Within r2SCAN, cubic Ga4Ru4Ba3 (space group I-43m) is found to have an interband ε2 (3 eV) of 12 and an interband ε2 (5 eV) of 6.0.

monoclinic BiSnPt2Ba (space group P21/m) was studied in r2SCAN+rVV10, where its interband ε2 (3 eV) equals 9.0 and its interband ε2 (5 eV) equals 7.6.

Within r2SCAN, Zr2AuAl (space group I4/mmm) is found to have an interband ε2 (0.5 eV) of 52, an interband ε2 (0.75 eV) of 37, an interband ε2 (1 eV) of 26, an interband ε2 (1.25 eV) of 18, an interband ε2 (1.5 eV) of 15 and an interband ε2 (2 eV) of 12.

Within r2SCAN, hexagonal Ga3RhTa2 (space group P63/mmc) is found to have an interband ε2 (3 eV) of 17 and an interband ε2 (5 eV) of 13.

Within r2SCAN, ZrPd2Pt8 (space group C2/m) is found to have an interband ε2 (3 eV) of 14 and an interband ε2 (5 eV) of 7.2.

monoclinic AlZnCu6Sr2 (space group C2/m) was studied in r2SCAN, where its interband ε2 (0.5 eV) equals 100, its interband ε2 (0.75 eV) equals 59, its interband ε2 (1 eV) equals 40, its interband ε2 (1.25 eV) equals 28, its interband ε2 (1.5 eV) equals 18 and its interband ε2 (2 eV) equals 10.

orthorhombic RuMgB (space group Fddd) was studied in r2SCAN, where its interband ε2 (0.5 eV) equals 31, its interband ε2 (0.75 eV) equals 19, its interband ε2 (1 eV) equals 24, its interband ε2 (1.25 eV) equals 30, its interband ε2 (1.5 eV) equals 22 and its interband ε2 (2 eV) equals 20.

Within r2SCAN, tetragonal InPt9Zr2 (space group P4/mmm) is found to have an interband ε2 (3 eV) of 24 and an interband ε2 (5 eV) of 8.8.

cubic MnW3 (space group Pm-3n) was studied in r2SCAN, where its interband ε2 (0.5 eV) equals 142, its interband ε2 (0.75 eV) equals 76, its interband ε2 (1 eV) equals 53, its interband ε2 (1.25 eV) equals 57, its interband ε2 (1.5 eV) equals 45 and its interband ε2 (2 eV) equals 33.

Within r2SCAN, cubic Rh2NiTe4 (space group Fd-3m) is found to have an interband ε2 (0.5 eV) of 83, an interband ε2 (0.75 eV) of 54, an interband ε2 (1 eV) of 17, an interband ε2 (1.25 eV) of 22, an interband ε2 (1.5 eV) of 22 and an interband ε2 (2 eV) of 21.

Within r2SCAN, YCu4As2 (space group P42/mnm) is found to have an interband ε2 (3 eV) of 14 and an interband ε2 (5 eV) of 8.0.

orthorhombic Ga4AgBa3 (space group Pmmn) was studied in r2SCAN, where its interband ε2 (3 eV) equals 12 and its interband ε2 (5 eV) equals 5.1.